Calculated properties

## (110) surface of molybdenum with a 2×1 superstructure of oxygen in threefold hollows at half-monolayer coverage, surface Mo atom (bonded to 2 O and 10 Mo, and to Cl of the adsorbate; 1.1 Å below the adsorbate-free surface's top heavy atom; one of 2 alike) beside reacted Si2Cl6 (split into Cl4Si2 (on O) and 2 × Cl (on Mo)), surface coverage 0.89 nm⁻²
r2SCAN+rVV10 results
remark: other products may be lower
distance from Mo to its nearest bonded O neighbour: 2.04 angstrom
largest bond length d(Mo–O): 2.06 angstrom
shortest Mo-Mo bond distance: 2.69 angstrom
longest Mo–Mo bond length: 3.16 angstrom
Mo–Cl(ads) bond length: 2.61 angstrom